DFT results

Within r2SCAN, Sb on Al's site in rhombohedral LaAlO3 (R-3c) (net spin 0 μB at charge +2 and 1 μB at charge +1) (remark: one charge is never the lowest (negative U); this method missed its lab check) is found to have a transition level above valence band (+2/+1) of 4.16 eV and a transition level below conduction band (+2/+1) of 0.23 eV.